Calculated properties

At the r2SCAN + transition-state theory with a kT/h prefactor level, a threefold-coordinated Si atom (O_3≡Si•) near the interface of SiO2 on Si(001) (model 4) (3.3 Å into the amorphous SiO2 from interface 1, total charge 0, reaction: Si• + H2 → Si-H + H) (remark: one path at one site in one model; the same calculation in HSE06 missed its lab check) shows a lg(kf/s⁻¹), ZPE-corrected, at 125 °C of 7.8 and a lg(kf/s⁻¹), ZPE-corrected, at 400 °C of 10.1.